rVV10 predicts that rhombohedral Fe2RuB3 [R32, #155] has an atomic volume of 9.0 Å³ per atom.
r2SCAN meta-GGA predicts that hexagonal CuAg3 [P63/mmc, #194] has an atomic volume of 16.0 Å³ per atom.
r2SCAN meta-GGA gives rhombohedral NaLi3Au4Br8 [R-3m, #166] an atomic volume of 27.7 Å³ per atom.
rVV10 gives monoclinic Zr2Se3Te [Cc, #9] an atomic volume of 28.4 Å³ per atom.